r²SCAN run on phosphorus impurity at the CSL Σ5 (210)[001] symmetric tilt boundary in fcc copper, most energetically favourable site, 1 impurity atom per 0.86 nm² finished: shortest P-Cu distance from the solute = 2.21 Å, net Bader charge of the P solute = -0.59 e, Voronoi volume of the P solute = 11.0 Å³